Computed values

| Compound | Case | Functional | Remark | Kinetic energy of the projectile at t = 0.8 fs [eV] | Kinetic energy of the projectile at t = 5 fs [eV] | Kinetic energy of the projectile at t = 9.2 fs [eV] | Kinetic energy of the projectile at t = 13.5 fs [eV] | Kinetic energy of the projectile at t = 18.1 fs [eV] | Kinetic energy of the projectile at t = 19.1 fs [eV] |
|---|---|---|---|---|---|---|---|---|---|
| bare Si(100), with buckled dimers (p(2×2)) | one impact of a neutral 50 eV Ar atom, incident at 30° from the normal, on a line that passes 0.69 Å from Si at the top and 1.27 Å from Si 1.4 Å below the top, slab at 0 K, depths below the host's highest atom, negative above it | r²SCAN molecular dynamics | one trajectory, not a mean | 50.01 | 49.86 | 48.95 | 45.86 | 31.20 | 25.79 |